Computed values

formula  system  theory  remark  result
pristine monoclinic ZrO<sub>2</sub>(-111)  reaction Zr* + 4 CF3COOH(g) → Zr vacancy holding 4 H + Zr(CF3COO)4(g) at a top Zr atom (originally bonded to 6 O), surface area of 1.33 nm² per cell  ωB97M-V//r²SCAN+rVV10  r2SCAN+rVV10 missed its lab check on which materials etch  overall ΔE per removed atom -1.56 eV
OH-bearing a-Ta<sub>2</sub>O<sub>5</sub> + 3.1 HCl(ads)/nm² in a rearranged geometry  surface area of 1.27 nm² per cell  r²SCAN+rVV10  from a provisional projection; one patch of a glass that a learned potential made; the starting surface has a lower form  average ICOHP of the H-O bonds for added H coordinated to 1 O -8.68 eV; mean ICOBI per H–O bond, added H with 1 O neighbors 0.69
one Ti adatom on the Ta(110) surface biaxially compressed by 3%  -  DFT-PBEsol  not checked against measurements; functionals disagree on its spin  adatom migration barrier for hopping in the most favourable direction 0.236 eV
hydroxylated (-111) facet of m-HfO<sub>2</sub> bearing 2.3 terminal and 2.3 bridging OH groups plus 2.3 adsorbed H<sub>2</sub>O per nm²  surface O atom (bonded to H and Hf, and to Zn of the adsorbate; level with the adsorbate-free surface's top heavy atom) beside the adsorbed product of the step O-H* + ZnEt2 → O-ZnEt* + C2H6, surface coverage 0.76 nm⁻²  r²SCAN ΔSCF on r²SCAN+rVV10 geometries  its lab check passed, but had no case like this; the product may have lower forms  binding energy E<sub>b</sub> of the oxygen 1s level with respect to the vacuum level of the surface without adsorbates (calibrated to one measured line) 536.00 eV; XPS chemical shift of O 1s from the substrate component 1.26 eV; O 1s initial-state shift vs. the substrate line 0.15 eV; final-state contribution to the O 1s core-level shift relative to the substrate peak 1.11 eV
amorphous ternary oxide containing indium and gallium in a mole ratio of 1 to 2  Ga atom (bonded to 4 O at 1.80 to 1.90 Å) (the 5th highest in coupling of 5 such), quenched sample no. 6, free of defects  HSE06 on r²SCAN geometries  such values missed their lab check; a learned potential made the glass  ⁷¹Ga C_Q -21.4 MHz
In<sub>2</sub>O<sub>3</sub> (amorphous)  O atom (bonded to 4 In; 3.08 Å from the defect) at interstitial H (charge +1; as a hydroxyl; nearest metals In at 2.5 Å, In at 2.6 Å, In at 2.7 Å, In at 2.8 Å and In at 2.9 Å)  LAK on r²SCAN geometries  such values missed their lab check; a learned potential made the glass  ¹⁷O quadrupolar coupling constant C_Q 1.37 MHz
amorphous In-Ga-Zn-O (In:Ga:Zn = 2:1:3)  O atom (bonded to 1 Ga and 3 Zn; 2.76 Å from the defect) at an O vacancy holding one H (charge -1; as H on metal; the missing O was bonded to 2 In and 1 Ga; nearest metals Ga at 2.0 Å, In at 2.4 Å, In at 2.4 Å, Zn at 3.1 Å and Ga at 3.1 Å)  HSE06 on r²SCAN geometries  such values missed their lab check; a learned potential made the glass; it may ionize in a larger cell; metals trap two of the electrons, and in HSE06 such forms are almost never as stable as charge +1; includes a lasting rearrangement of the glass  ¹⁷O quadrupolar coupling constant C_Q -2.99 MHz
amorphous InGaZnO<sub>4</sub> with a surface OH density of 6.9 nm⁻²  Ta atom (in C6H18N3Ta; bonded to 3 N, and to 2 O of the surface) of the adsorbed product of the step O-H* + O-Ta(NMe2)4* → (O)2Ta(NMe2)3* + HNMe2 (earlier: Ta(NMe2)5 binds at O-H and loses NMe2 as HNMe2), surface coverage 0.86 nm⁻²  PBEsol ΔSCF on r²SCAN+rVV10 geometries  not checked against measurements; one small patch, and a learned potential made the glass; the surface is metastable, as it has a lower form; the product may have lower forms; less sure for a transition metal in a compound  Ta 4f7/2 core-level shift vs. Ta bonded to 5 N in gas-phase pentakis(dimethylamido)tantalum 0.85 eV